At the HSE06 hybrid DFT level, the (101) surface plane of AuMgBa in P4/nmm (4.0 Å film) shows a work function of 3.07 eV.

According to r2SCAN meta-GGA, the (100) surface plane of AlGa4As5 in Imm2 (6.0 Å film) has a surface energy of 0.80 J/m².

According to DFT (PBEsol), Bi2Au3Cd5Pd8 in Cm has a density of states within about 0.4 eV of the Fermi level of 0.412 states/eV per atom and an energy of mixing from Pd4Au4Bi and Pd4Cd4Bi in the I4/mmm structure of -32.97 meV/atom.

At the DFT-LDA level, Pb replacing Sn (Pb_Sn) in SnGa3Pt4Sr2 in P-4m2 (1 in 4) shows a density of states within about 0.4 eV of the Fermi level of 0.482 states/eV per atom.

According to r2SCAN meta-GGA, the (110) surface plane of RuCrNbTa in P4mm (6.6 Å film) has a mean distance to the nearest neighbour of 2.640 Å, a distance between the film's outermost nuclei of 4.580 Å and a shortest distance between two atoms of 2.569 Å.

According to HSE06 hybrid DFT, the (11-20) surface plane of NiCoLa2O6 in R-3 (8.1 Å film) has a net magnetic moment of 0.43 μB per atom.

At the r²SCAN+rVV10 level, AlGa4CuO8 in F-43m shows a density of states within about 0.4 eV of the Fermi level of 0.485 states/eV per atom.

According to r2SCAN meta-GGA, a neutral Ga vacancy (V_Ga) (site 1 of 2) in Ga2NiRh4Mn in P4/mmm (32-atom cell) has a density of states within about 0.4 eV of the Fermi level of 0.597 states/eV per atom, a spin polarisation near the Fermi level of 20.67 %, a net spin moment of the cell of 26.87 μB and a largest spin moment on one atom of 3.909 μB.

At the DFT (PBEsol) level, the (100) surface plane of IrLa3 in Pnma (11.0 Å film) shows a density of states within about 0.2 eV of the Fermi level of 1.323 states/eV per atom.

According to r²SCAN+SOC, AuTi3C in Pm-3m has a density of states within about 0.4 eV of the Fermi level of 0.587 states/eV per atom.

According to r2SCAN meta-GGA, the (110) surface of HgGeSe in Pmn21 (6.6 Å film) has an electron affinity of 4.03 eV.

According to DFT (PBEsol), the (11-20) surface plane of Ni2PdCo in R3m (7.7 Å film) has a mean distance to the nearest neighbour of 2.393 Å, a distance between the film's outermost nuclei of 6.806 Å and a shortest distance between two atoms of 2.310 Å.